1. Pd6Ag5Sn [P2/m]: r2SCAN meta-GGA ⟨q_Bader⟩(Pd) -0.22 e, ⟨q_Bader⟩(Ag) 0.09 e, ⟨q_Bader⟩(Sn) 0.83 e
2. LaMnS3 [Pnma]: r2SCAN meta-GGA ⟨q_Bader⟩(La) 1.92 e, ⟨q_Bader⟩(Mn) 1.33 e, ⟨q_Bader⟩(S) -1.08 e
3. trigonal Rb2In4O7 [P-31m, No. 162]: r2SCAN meta-GGA ⟨q_Bader⟩(Rb) 0.85 e, ⟨q_Bader⟩(In) 1.88 e, ⟨q_Bader⟩(O) -1.32 e
4. tetragonal CaEu2AsBr3 [P4/mmm, No. 123]: r²SCAN+rVV10 ⟨q_Bader⟩(Ca) 1.50 e, ⟨q_Bader⟩(Eu) 1.44 e, ⟨q_Bader⟩(As) -1.92 e, ⟨q_Bader⟩(Br) -0.82 e